Relaxed structures from a DFT study of these cases:
- Ir in place of one Ru atom in the top plane of the stepped Ru(10-15) surface
- Ir in place of one Ru atom 0.8 Å below the stepped Ru(10-15) surface
- Ir in place of one Ru atom 2.3 Å below the stepped Ru(10-15) surface
- Ir in place of one Ru atom 3.9 Å below the stepped Ru(10-15) surface

They can include metastable forms, forms that only their symmetry keeps from distorting, and reference structures, such as a clean host or a free molecule. Many lattices were held, and may come from another functional. Learned potentials proposed many of the starting structures, and made any amorphous part.

A slab (1 Ir and 77 Ru atoms), relaxed in rev-vdW-DF2 with the first 21 atoms held:
78
Lattice="12.5576 0 0 -0.8766 8.0795 0 0 0 23.3" pbc="T T F"
Ru 1.042 0.113 5.5
Ru 0.75 2.806 5.5
Ru 0.458 5.499 5.5
Ru 6.737 2.093 5.634
Ru 6.444 4.787 5.634
Ru 6.152 7.48 5.634
Ru 11.262 1.222 6.303
Ru 10.97 3.915 6.303
Ru 10.678 6.608 6.303
Ru 4.691 0.509 6.437
Ru 4.399 3.202 6.437
Ru 4.107 5.895 6.437
Ru 8.925 2.331 7.106
Ru 8.632 5.024 7.106
Ru 8.34 7.717 7.106
Ru 2.354 1.618 7.24
Ru 2.061 4.311 7.24
Ru 1.769 7.004 7.24
Ru 6.879 0.746 7.909
Ru 6.587 3.439 7.909
Ru 6.295 6.133 7.909
Ru 0.293 0.03 7.949
Ru 0.001 2.723 7.949
Ru -0.291 5.417 7.949
Ru 4.538 1.854 8.663
Ru 4.245 4.548 8.662
Ru 3.954 7.242 8.663
Ru 10.531 1.144 8.793
Ru 10.239 3.837 8.792
Ru 9.947 6.53 8.792
Ru 2.499 0.271 9.493
Ru 2.207 2.964 9.495
Ru 1.914 5.657 9.495
Ru 8.193 2.252 9.614
Ru 7.902 4.946 9.613
Ru 7.609 7.639 9.614
Ru 0.148 1.378 10.255
Ru -0.144 4.071 10.255
Ru -0.437 6.764 10.255
Ru 6.147 0.667 10.432
Ru 5.857 3.361 10.43
Ru 5.566 6.052 10.43
Ru 10.372 2.489 11.09
Ru 10.082 5.183 11.087
Ru 9.788 7.876 11.09
Ru 3.797 1.771 11.235
Ru 3.505 4.467 11.235
Ru 3.212 7.163 11.236
Ru 8.341 0.906 11.904
Ru 8.052 3.599 11.901
Ru 7.76 6.294 11.901
Ru 1.754 0.19 12.016
Ru 1.46 2.882 12.016
Ru 1.167 5.577 12.016
Ru 6.011 2.016 12.696
Ru 5.716 4.708 12.685
Ru 5.426 7.401 12.695
Ru 11.984 1.304 12.817
Ru 11.69 3.997 12.819
Ru 11.397 6.691 12.819
Ru 3.932 0.427 13.541
Ru 3.627 3.115 13.53
Ru 3.333 5.814 13.531
Ru 9.625 2.413 13.649
Ru 9.345 5.104 13.639
Ru 9.042 7.791 13.648
Ru 1.567 1.531 14.232
Ru 1.272 4.224 14.23
Ru 0.982 6.919 14.231
Ru 7.56 0.821 14.364
Ru 7.291 3.509 14.364
Ru 6.997 6.219 14.363
Ru 11.878 2.655 14.965
Ru 11.587 5.35 14.967
Ru 11.297 8.044 14.966
Ru 5.33 1.941 15.119
Ir 5.045 4.635 15.14
Ru 4.746 7.325 15.119

A slab (1 Ir and 77 Ru atoms), relaxed in rev-vdW-DF2 with the first 21 atoms held:
78
Lattice="12.5576 0 0 -0.8766 8.0795 0 0 0 23.3" pbc="T T F"
Ru 1.042 0.113 5.5
Ru 0.75 2.806 5.5
Ru 0.458 5.499 5.5
Ru 6.737 2.093 5.634
Ru 6.444 4.787 5.634
Ru 6.152 7.48 5.634
Ru 11.262 1.222 6.303
Ru 10.97 3.915 6.303
Ru 10.678 6.608 6.303
Ru 4.691 0.509 6.437
Ru 4.399 3.202 6.437
Ru 4.107 5.895 6.437
Ru 8.925 2.331 7.106
Ru 8.632 5.024 7.106
Ru 8.34 7.717 7.106
Ru 2.354 1.618 7.24
Ru 2.061 4.311 7.24
Ru 1.769 7.004 7.24
Ru 6.879 0.746 7.909
Ru 6.587 3.439 7.909
Ru 6.295 6.133 7.909
Ru 0.294 0.03 7.951
Ru 0.001 2.724 7.951
Ru -0.291 5.417 7.951
Ru 4.537 1.854 8.661
Ru 4.244 4.548 8.662
Ru 3.952 7.24 8.662
Ru 10.531 1.143 8.793
Ru 10.239 3.837 8.793
Ru 9.947 6.53 8.793
Ru 2.498 0.27 9.494
Ru 2.206 2.964 9.493
Ru 1.914 5.657 9.496
Ru 8.193 2.252 9.615
Ru 7.904 4.945 9.613
Ru 7.612 7.639 9.613
Ru 0.147 1.377 10.257
Ru -0.145 4.071 10.257
Ru -0.436 6.764 10.257
Ru 6.144 0.668 10.428
Ru 5.853 3.356 10.428
Ru 5.561 6.052 10.427
Ru 10.373 2.489 11.089
Ru 10.082 5.181 11.091
Ru 9.79 7.876 11.091
Ru 3.797 1.774 11.231
Ru 3.505 4.465 11.234
Ru 3.213 7.161 11.234
Ru 8.341 0.906 11.9
Ru 8.049 3.598 11.9
Ru 7.756 6.292 11.883
Ru 1.754 0.189 12.016
Ru 1.463 2.883 12.015
Ru 1.169 5.576 12.017
Ru 6.012 2.014 12.696
Ru 5.714 4.702 12.686
Ru 5.421 7.403 12.687
Ru 11.981 1.303 12.821
Ru 11.688 3.997 12.822
Ru 11.397 6.69 12.821
Ru 3.925 0.425 13.539
Ru 3.633 3.118 13.539
Ru 3.341 5.811 13.532
Ru 9.634 2.408 13.641
Ru 9.345 5.102 13.647
Ru 9.052 7.796 13.648
Ru 1.571 1.532 14.229
Ru 1.277 4.224 14.231
Ru 0.986 6.918 14.231
Ru 7.564 0.821 14.365
Ru 7.272 3.51 14.366
Ir 7.001 6.206 14.393
Ru 11.884 2.655 14.97
Ru 11.594 5.349 14.97
Ru 11.301 8.044 14.969
Ru 5.327 1.938 15.115
Ru 5.032 4.621 15.114
Ru 4.737 7.333 15.115

A slab (1 Ir and 77 Ru atoms), relaxed in rev-vdW-DF2 with the first 21 atoms held:
78
Lattice="12.5576 0 0 -0.8766 8.0795 0 0 0 23.3" pbc="T T F"
Ru 1.042 0.113 5.5
Ru 0.75 2.806 5.5
Ru 0.458 5.499 5.5
Ru 6.737 2.093 5.634
Ru 6.444 4.787 5.634
Ru 6.152 7.48 5.634
Ru 11.262 1.222 6.303
Ru 10.97 3.915 6.303
Ru 10.678 6.608 6.303
Ru 4.691 0.509 6.437
Ru 4.399 3.202 6.437
Ru 4.107 5.895 6.437
Ru 8.925 2.331 7.106
Ru 8.632 5.024 7.106
Ru 8.34 7.717 7.106
Ru 2.354 1.618 7.24
Ru 2.061 4.311 7.24
Ru 1.769 7.004 7.24
Ru 6.879 0.746 7.909
Ru 6.587 3.439 7.909
Ru 6.295 6.133 7.909
Ru 0.295 0.031 7.952
Ru 0.003 2.723 7.952
Ru -0.292 5.417 7.951
Ru 4.537 1.854 8.66
Ru 4.245 4.547 8.662
Ru 3.953 7.24 8.661
Ru 10.531 1.143 8.792
Ru 10.238 3.838 8.794
Ru 9.946 6.528 8.795
Ru 2.498 0.27 9.493
Ru 2.206 2.963 9.493
Ru 1.913 5.657 9.494
Ru 8.193 2.253 9.617
Ru 7.9 4.945 9.615
Ru 7.609 7.637 9.616
Ru 0.152 1.377 10.249
Ru -0.143 4.072 10.255
Ru -0.435 6.761 10.255
Ru 6.147 0.665 10.429
Ru 5.854 3.358 10.428
Ru 5.564 6.052 10.427
Ru 10.365 2.493 11.082
Ru 10.081 5.181 11.089
Ru 9.782 7.868 11.083
Ru 3.798 1.772 11.232
Ru 3.504 4.464 11.233
Ru 3.212 7.16 11.232
Ru 8.34 0.905 11.905
Ru 8.049 3.598 11.904
Ru 7.757 6.292 11.904
Ru 1.763 0.186 12.015
Ru 1.47 2.884 12.015
Ru 1.173 5.575 12.017
Ru 6.009 2.014 12.696
Ru 5.717 4.707 12.696
Ru 5.425 7.399 12.696
Ir 11.975 1.3 12.816
Ru 11.688 4.003 12.823
Ru 11.397 6.679 12.823
Ru 3.93 0.425 13.538
Ru 3.637 3.118 13.537
Ru 3.347 5.811 13.537
Ru 9.345 5.102 13.641
Ru 9.628 2.415 13.65
Ru 9.045 7.786 13.65
Ru 1.582 1.53 14.241
Ru 1.282 4.227 14.232
Ru 0.993 6.912 14.232
Ru 7.563 0.819 14.365
Ru 7.274 3.51 14.363
Ru 6.981 6.208 14.363
Ru 11.894 2.673 14.989
Ru 11.606 5.35 14.98
Ru 11.315 8.021 14.989
Ru 5.329 1.94 15.117
Ru 5.038 4.632 15.117
Ru 4.747 7.324 15.117

A slab (1 Ir and 77 Ru atoms), relaxed in rev-vdW-DF2 with the first 21 atoms held:
78
Lattice="12.5576 0 0 -0.8766 8.0795 0 0 0 23.3" pbc="T T F"
Ru 1.042 0.113 5.5
Ru 0.75 2.806 5.5
Ru 0.458 5.499 5.5
Ru 6.737 2.093 5.634
Ru 6.444 4.787 5.634
Ru 6.152 7.48 5.634
Ru 11.262 1.222 6.303
Ru 10.97 3.915 6.303
Ru 10.678 6.608 6.303
Ru 4.691 0.509 6.437
Ru 4.399 3.202 6.437
Ru 4.107 5.895 6.437
Ru 8.925 2.331 7.106
Ru 8.632 5.024 7.106
Ru 8.34 7.717 7.106
Ru 2.354 1.618 7.24
Ru 2.061 4.311 7.24
Ru 1.769 7.004 7.24
Ru 6.879 0.746 7.909
Ru 6.587 3.439 7.909
Ru 6.295 6.133 7.909
Ru 0.292 0.03 7.951
Ru 0 2.722 7.952
Ru -0.292 5.417 7.952
Ru 4.538 1.852 8.66
Ru 4.247 4.548 8.654
Ru 3.953 7.243 8.66
Ru 10.532 1.144 8.793
Ru 10.238 3.837 8.794
Ru 9.946 6.53 8.793
Ru 2.498 0.271 9.493
Ru 2.201 2.957 9.489
Ru 1.907 5.663 9.489
Ru 8.191 2.253 9.616
Ru 7.901 4.946 9.615
Ru 7.607 7.638 9.616
Ru 0.147 1.377 10.257
Ru -0.148 4.071 10.256
Ru -0.438 6.764 10.256
Ru 6.148 0.667 10.431
Ru 5.86 3.357 10.428
Ru 5.568 6.057 10.428
Ru 10.372 2.489 11.089
Ru 10.08 5.182 11.09
Ru 9.788 7.876 11.091
Ru 3.798 1.764 11.236
Ir 3.505 4.468 11.235
Ru 3.212 7.17 11.235
Ru 8.342 0.906 11.905
Ru 8.051 3.599 11.905
Ru 7.759 6.294 11.905
Ru 1.755 0.19 12.018
Ru 1.457 2.879 12.018
Ru 1.163 5.58 12.018
Ru 6.011 2.015 12.702
Ru 5.727 4.71 12.702
Ru 5.426 7.403 12.702
Ru 11.984 1.306 12.82
Ru 11.689 3.997 12.822
Ru 11.4 6.69 12.82
Ru 3.931 0.427 13.542
Ru 9.634 2.409 13.646
Ru 3.637 3.112 13.551
Ru 9.341 5.103 13.645
Ru 3.343 5.821 13.551
Ru 9.047 7.796 13.649
Ru 1.57 1.533 14.235
Ru 1.274 4.225 14.235
Ru 0.986 6.917 14.235
Ru 7.568 0.821 14.366
Ru 7.275 3.514 14.367
Ru 6.983 6.208 14.367
Ru 11.884 2.656 14.969
Ru 11.591 5.35 14.969
Ru 11.297 8.043 14.967
Ru 5.331 1.943 15.122
Ru 5.041 4.634 15.121
Ru 4.747 7.325 15.122
